First-principles data

When Zn substituting for Ge in V6IrGe [Pm-3] (1 in 4) is calculated with DFT (PBEsol), the density of states within about 0.4 eV of the Fermi energy is 1.005 states/eV per atom.
We ran optPBE-vdW on La₂Cu₄As₂P [C222₁] (remark: doubtful: it includes the strain energy of another functional's geometry) and found that its ΔHf is -0.61 eV per atom.